{"formula": "the aqueous cleavage of the Si-C bond of Si(OSiH3)(OH)2-CH3 (a cluster model of a low-k organosilicate) by HF with H3O⁺", "case": "3 further explicit waters, etchant at 1 mol/L, its parts already together, associative path", "xc": "ωB97M-V/SMD//B3LYP-D4", "remark": "this method missed its lab check", "gas-phase electronic part of the Gibbs energy barrier at 25 °C [kJ/mol]": 59.6, "continuum solvation part of the Gibbs energy barrier at 25 °C [kJ/mol]": 31.8, "zero-point part of the Gibbs energy barrier at 25 °C [kJ/mol]": 10.8, "thermal enthalpy part of the Gibbs energy barrier at 25 °C [kJ/mol]": -0.9, "entropic (-TΔS) part of the Gibbs energy barrier at 25 °C [kJ/mol]": 56.4}
{"formula": "aqueous reaction of water with the SiCN model cluster SiF₃-NHCH₃ that breaks the Si–N bond", "case": "3 further explicit waters, in pure water, associative path", "xc": "ωB97M-V/SMD//B3LYP-D4", "remark": "this method missed its lab check; ωB97M-V's Si-N barriers are far below those from measured etch rates", "gas-phase electronic part of the Gibbs energy barrier at 25 °C [kJ/mol]": 28.2, "continuum solvation part of the Gibbs energy barrier at 25 °C [kJ/mol]": 27.2, "zero-point part of the Gibbs energy barrier at 25 °C [kJ/mol]": -7.9, "thermal enthalpy part of the Gibbs energy barrier at 25 °C [kJ/mol]": 0.2, "entropic (-TΔS) part of the Gibbs energy barrier at 25 °C [kJ/mol]": -0.7}
{"formula": "wet-etch step in which HF and H₃O⁺ in water jointly break the Si-O bond of the SiO₂ cluster model Si(OH)₃-OSi(OSiH₃)₃", "case": "3 further explicit waters, etchant at 1 mol/L, its parts already together, associative path", "xc": "ωB97M-V/SMD//B3LYP-D4", "remark": "this method missed its lab check", "gas-phase electronic part of the Gibbs energy barrier at 25 °C [kJ/mol]": -81.9, "continuum solvation part of the Gibbs energy barrier at 25 °C [kJ/mol]": 57.5, "zero-point part of the Gibbs energy barrier at 25 °C [kJ/mol]": 21.8, "thermal enthalpy part of the Gibbs energy barrier at 25 °C [kJ/mol]": -5.7, "entropic (-TΔS) part of the Gibbs energy barrier at 25 °C [kJ/mol]": 70.5}
{"formula": "Ti–N bond-breaking step in wet etching of surface-oxidized titanium nitride by aqueous H₂O₂ (Ti(OH)₃-NHTi(OH)₃ cluster, no O–O scission)", "case": "3 further explicit waters, etchant at 1 mol/L, a path on which the metal first binds the new group", "xc": "ωB97M-V/SMD//B3LYP-D4", "remark": "this method missed its lab check; the metal has fewer neighbors than in many solids, so may react far more easily than its film; the metal may hold too few waters; ωB97M-V's barriers on metals are below measured ones; forms with a further bridge, which can be much lower, were left out", "gas-phase electronic part of the Gibbs energy barrier at 25 °C [kJ/mol]": 36.9, "continuum solvation part of the Gibbs energy barrier at 25 °C [kJ/mol]": 10.2, "zero-point part of the Gibbs energy barrier at 25 °C [kJ/mol]": -13.6, "thermal enthalpy part of the Gibbs energy barrier at 25 °C [kJ/mol]": 1.2, "entropic (-TΔS) part of the Gibbs energy barrier at 25 °C [kJ/mol]": -3.0}
{"formula": "aqueous cleavage of the Si-Sb bond of SiF3-SbH2 (a cluster model of antimony-doped silicon) by HF", "case": "3 further explicit waters, etchant at 1 mol/L, associative path", "xc": "ωB97M-V/SMD//B3LYP-D4", "remark": "this method missed its lab check", "gas-phase electronic part of the Gibbs energy barrier at 25 °C [kJ/mol]": 74.3, "continuum solvation part of the Gibbs energy barrier at 25 °C [kJ/mol]": -61.8, "zero-point part of the Gibbs energy barrier at 25 °C [kJ/mol]": -2.2, "thermal enthalpy part of the Gibbs energy barrier at 25 °C [kJ/mol]": -0.2, "entropic (-TΔS) part of the Gibbs energy barrier at 25 °C [kJ/mol]": 53.3}
{"formula": "Sn–O bond cleavage in the Sn(OH)₃–OIn(OH)₂(H₂O) cluster (model of oxides of In, Ga, Zn or Sn such as IGZO or ITO) by aqueous OH⁻", "case": "3 further explicit waters, etchant at 1 mol/L, hydrolysis", "xc": "ωB97M-V/SMD//B3LYP-D4", "remark": "this method missed its lab check; the metal has fewer neighbors than in many solids, so may react far more easily than its film; the metal may hold too few waters; ωB97M-V's barriers on metals are below measured ones; forms with a further bridge, which can be much lower, were left out", "gas-phase electronic part of the Gibbs energy barrier at 25 °C [kJ/mol]": 5.8, "continuum solvation part of the Gibbs energy barrier at 25 °C [kJ/mol]": 33.3, "zero-point part of the Gibbs energy barrier at 25 °C [kJ/mol]": 6.2, "thermal enthalpy part of the Gibbs energy barrier at 25 °C [kJ/mol]": -5.0, "entropic (-TΔS) part of the Gibbs energy barrier at 25 °C [kJ/mol]": 10.4}
{"formula": "H₂PO₄⁻ attack on a Si(OSiH₃)(OH)₂-OH cluster representing SiO₂ with Si–O bond rupture in aqueous medium", "case": "3 further explicit waters, etchant at 1 mol/L, associative path", "xc": "ωB97M-V/SMD//B3LYP-D4", "remark": "this method missed its lab check", "gas-phase electronic part of the Gibbs energy barrier at 25 °C [kJ/mol]": -135.1, "continuum solvation part of the Gibbs energy barrier at 25 °C [kJ/mol]": 121.8, "zero-point part of the Gibbs energy barrier at 25 °C [kJ/mol]": 2.6, "thermal enthalpy part of the Gibbs energy barrier at 25 °C [kJ/mol]": -2.6, "entropic (-TΔS) part of the Gibbs energy barrier at 25 °C [kJ/mol]": 60.2}
{"formula": "the aqueous cleavage of the Si-O bond of Si(OSiH3)2(CH3)-OSiH3 (a cluster model of a low-k organosilicate) by HF with H3O⁺", "case": "3 further explicit waters, etchant at 1 mol/L, its parts already together, associative path", "xc": "ωB97M-V/SMD//B3LYP-D4", "remark": "this method missed its lab check", "gas-phase electronic part of the Gibbs energy barrier at 25 °C [kJ/mol]": -9.3, "continuum solvation part of the Gibbs energy barrier at 25 °C [kJ/mol]": 14.2, "zero-point part of the Gibbs energy barrier at 25 °C [kJ/mol]": 16.1, "thermal enthalpy part of the Gibbs energy barrier at 25 °C [kJ/mol]": -4.6, "entropic (-TΔS) part of the Gibbs energy barrier at 25 °C [kJ/mol]": 68.9}
{"formula": "the aqueous cleavage of the Si-Cl bond of Si(SiH3)3-Cl (a cluster model of silicon after a halogen's etch) by water", "case": "6 further explicit waters, in pure water, direct path with no adduct", "xc": "ωB97M-V/SMD//B3LYP-D4", "remark": "this method missed its lab check", "gas-phase electronic part of the Gibbs energy barrier at 25 °C [kJ/mol]": 57.3, "continuum solvation part of the Gibbs energy barrier at 25 °C [kJ/mol]": -75.1, "zero-point part of the Gibbs energy barrier at 25 °C [kJ/mol]": 1.5, "thermal enthalpy part of the Gibbs energy barrier at 25 °C [kJ/mol]": 0.2, "entropic (-TΔS) part of the Gibbs energy barrier at 25 °C [kJ/mol]": 47.8}
{"formula": "OH⁻ attack on a Zn(OH)(H₂O)₂-SH cluster representing ZnS with Zn–S bond rupture in aqueous medium", "case": "3 further explicit waters, etchant at 1 mol/L, hydrolysis", "xc": "ωB97M-V/SMD//B3LYP-D4", "remark": "this method missed its lab check; the metal has fewer neighbors than in many solids, so may react far more easily than its film; the metal may hold too few waters; ωB97M-V's barriers on metals are below measured ones", "gas-phase electronic part of the Gibbs energy barrier at 25 °C [kJ/mol]": 120.0, "continuum solvation part of the Gibbs energy barrier at 25 °C [kJ/mol]": -59.4, "zero-point part of the Gibbs energy barrier at 25 °C [kJ/mol]": -3.2, "thermal enthalpy part of the Gibbs energy barrier at 25 °C [kJ/mol]": -1.3, "entropic (-TΔS) part of the Gibbs energy barrier at 25 °C [kJ/mol]": 2.9}
{"formula": "aqueous-phase oxidation of SiH₃-SnH₃ (a cluster representing SiGeSn) at the Si-Sn bond by the HO₂⁻ ion", "case": "3 further explicit waters, etchant at 1 mol/L, multistep oxidation", "xc": "ωB97M-V/SMD//B3LYP-D4", "remark": "this method missed its lab check", "gas-phase electronic part of the Gibbs energy barrier at 25 °C [kJ/mol]": 88.0, "continuum solvation part of the Gibbs energy barrier at 25 °C [kJ/mol]": -40.4, "zero-point part of the Gibbs energy barrier at 25 °C [kJ/mol]": -8.6, "thermal enthalpy part of the Gibbs energy barrier at 25 °C [kJ/mol]": 2.6, "entropic (-TΔS) part of the Gibbs energy barrier at 25 °C [kJ/mol]": -5.9}
{"formula": "reaction of HF with AlF₂(H₂O)–OAl(OH)₂(H₂O) (model compound for Al₂O₃) that cleaves the Al–O linkage in aqueous solution", "case": "3 further explicit waters, etchant at 1 mol/L, a path on which the metal first binds the new group", "xc": "ωB97M-V/SMD//B3LYP-D4", "remark": "this method missed its lab check; the metal has fewer neighbors than in many solids, so may react far more easily than its film; the metal may hold too few waters; ωB97M-V's barriers on metals are below measured ones; forms with a further bridge, which can be much lower, were left out", "gas-phase electronic part of the Gibbs energy barrier at 25 °C [kJ/mol]": 55.4, "continuum solvation part of the Gibbs energy barrier at 25 °C [kJ/mol]": -6.9, "zero-point part of the Gibbs energy barrier at 25 °C [kJ/mol]": -5.8, "thermal enthalpy part of the Gibbs energy barrier at 25 °C [kJ/mol]": 1.4, "entropic (-TΔS) part of the Gibbs energy barrier at 25 °C [kJ/mol]": -5.7}